Calculated properties

bare Pt(111), ordered monolayer of the amine C12H27N (R-NH2 → RNH2*, R = dodecyl) by optB88-vdW on rev-vdW-DF2 geometries (remark: this kind of calculation missed its lab check) => energetically most favorable coverage on a per-molecule basis (out of 3.75, 4.28 and 5) 3.75 molecules/nm²
OH-terminated α-quartz SiO2(0001) with 9.7 geminal OH groups per nm², ordered monolayer of the silanetriol C7H10O3Si (O-H* + R-Si(OH)3 → O-Si(OH)2R* + H2O, R = benzyl) by rev-vdW-DF2 (remark: this kind of calculation missed its lab check; the silanes aren't cross-linked; at one density or more, includes a rearrangement of the surface) => surface density that minimises the energy per molecule, of the two values 3.25 and 4.87 3.25 molecules/nm²
pristine GaN(10-10), ordered monolayer of the amine C12H27N (R-NH2 → RNH2*, R = dodecyl) by BEEF-vdW on rev-vdW-DF2 geometries (remark: this kind of calculation missed its lab check; at one density or more, protons moved, so the layer isn't quite the equation's product) => energetically most favorable coverage on a per-molecule basis (out of 2.43, 3.04 and 4.06) 3.04 molecules/nm²
bare Co(0001), ordered monolayer of the alcohol C10H5F17O (R-OH → RO* + ½ H2, R = 1H,1H,2H,2H-perfluorodecyl) by rev-vdW-DF2 (remark: this kind of calculation missed its lab check) => energetically most favorable coverage on a per-molecule basis (out of 2.72, 3.17 and 3.81) 3.17 molecules/nm²